Be2Sc2CO3 (P21), (100) surface | r2SCAN meta-GGA | γ_surf 0.88 J m-2
(110) NaLiLu2(NO3)8 surface (P1) | r2SCAN meta-GGA | γ_surf 0.07 J m-2
(101) TaNb3Be4B4 surface (P42cm) | r2SCAN meta-GGA | γ_surf 3.37 J m-2
(111) SrNiO2 surface (Cmcm), no spin | r2SCAN+U | γ_surf 1.06 J m-2